DFT results

Task: estimate the r²SCAN+SOC result for CdHgSTe (No. 156) (+1% [0001] uniaxial strain).
Answer: cell volume per atom 30.4 Å3/atom